Computed values

SOGGA predicts that the (110) surface of TiNbVIr in F-43m (13.1 Å film) has a workfunction of 4.42 eV. DFT-HSE06 gives a (101)-oriented ZnLaPO surface in P4/nmm (7.3 Å film) a calculated Eg (direct) of 1.988 eV. Experiment gives bulk ZnLaPO (P4/nmm) a band gap of 1.5 eV (approximate). TM predicts that a 2D form of Bi4Sb2S2Te7 (remark: doubtful) has an electron affinity of 4.39 eV. DFT-HSE06 gives neutral antisite Ag on the Ba sublattice (Ag_Ba) in Ag2BaGeS4 in I222 (32-atom cell, from the pure elements) (remark: doubtful: it includes the strain energy of another functional's geometry) a ΔEf of 5.88 eV.